Computed values

non-crystalline Ti60Si15C25, generated by melt quenching
functional: PBEsol
remark: some light atoms bonded to each other; a learned potential made the glass
shortest Si–Si nearest-neighbor distance: 2.31 Å
d_min(Si–C): 1.88 Å
d_min(Si–Ti): 2.38 Å
shortest C–C nearest-neighbor distance: 1.44 Å
d_min(C–Ti): 1.98 Å
shortest Ti–Ti nearest-neighbor distance: 2.42 Å

non-crystalline Ti48Si12C40, generated by melt quenching
functional: PBEsol
remark: some light atoms bonded to each other; a learned potential made the glass
shortest Si–Si nearest-neighbor distance: 2.30 Å
d_min(Si–C): 1.82 Å
d_min(Si–Ti): 2.42 Å
shortest C–C nearest-neighbor distance: 1.38 Å
d_min(C–Ti): 1.95 Å
shortest Ti–Ti nearest-neighbor distance: 2.41 Å